Simulation summary

compound, case, method, shortest Zr-Mo distance from the solute [Å], Bader charge of the Zr solute [e], Voronoi volume of the Zr solute [Å³]
Zr at the Σ3 (110) twist grain boundary in bcc Mo, "most stable site, one solute atom per 0.84 nm²", r2SCAN meta-GGA, 2.79, 1.21, 17.0